Task: estimate the r2SCAN+rVV10 result for Li2CaSn (space group Fm-3m).
Answer: volume 20.5 Å³/atom